First-principles data

La₂NOCl (space group #156) was studied in SevenNet-l3i5 (machine-learned potential), where its atomic volume equals 21.6 Å3/atom.